Calculated properties

Ge2SSe3 in Pm was studied in r²SCAN+rVV10 (remark: doubtful: the gap is so narrow that the bands may be crossed or inverted), where its calculated direct band gap equals 0.238 eV.